DFT results

Na2CdSn [P63/mmc], (0001) surface | RPBE | adsorption energy of intact N₂ (RPBE) -0.09 eV